{"formula": "adsorbate-free Ru(0001)", "case": "surface Ru atom (bonded to 9 Ru, and to C of the adsorbate; level with the adsorbate-free surface's top heavy atom; one of 2 alike) beside intact adsorbed Mo(C6H6)2, coverage 0.99 per nm²", "xc": "r2SCAN+rVV10", "remark": "partly dissociated, with a bond stretched by over 18%; at best metastable, as a reacted form is lower", "shortest Ru–Ru bond [Å]": 2.57, "longest Ru–Ru bond [Å]": 2.74, "interatomic distance of the Ru-C bond (substrate to adsorbate) [Å]": 2.56}